Calculated properties

According to r²SCAN, intermetallic Cs2CdSn (Cmcm, #63) has a cell volume per atom of 46.8 Å3/atom.